Task: estimate the ωB97M-V/SMD//B3LYP-D4 with no outer waters result for aqueous [Cu(C8H4O4)(H2O)5] (octahedral, doublet, ligand bound by 1 carboxyl O; ligand, in any protonation state: phthalate).
Answer: intrinsic atomic orbital charge on Cu 1.44 e, intrinsic atomic orbital charge on the phthalate ligand -1.57 e, mean intrinsic atomic orbital charge per water ligand 0.03 e, intrinsic atomic orbital charge on the most positive H 0.439 e and spin population on Cu 0.79

Task: estimate the ωB97M-V/SMD//B3LYP-D4 with no outer waters result for aqueous [Cu(C6H8N3O2)(H2O)4]⁺ (octahedral, doublet, ligand bound by 1 amine N and 1 ring N, protonated at ring N; ligand, in any protonation state: L-histidinate).
Answer: intrinsic atomic orbital charge on Cu 1.38 e, intrinsic atomic orbital charge on the L-histidinate ligand -0.56 e, mean intrinsic atomic orbital charge per water ligand 0.04 e, intrinsic atomic orbital charge on the most positive H 0.436 e and spin population on Cu 0.73